Simulation summary

We ran GGA-PBEsol on LuAgPb [F-43m] and found that its logarithmically averaged phonon energy ħω_log including SOC is 8.7 meV and its product λ⟨ω²⟩ of EPC constant and mean square phonon frequency (SOC included) is 12 meV².
When Tc2OsC [P-6m2] is calculated with GGA-PBEsol, the logarithmically averaged phonon energy ħω_log including SOC is 30.1 meV, the defect-free London length λL with spin-orbit effects included is 36 nm, the intrinsic coherence length ξ0 (SOC included) is 1816 nm and the product λ⟨ω²⟩ of EPC constant and mean square phonon frequency (SOC included) is 622 meV².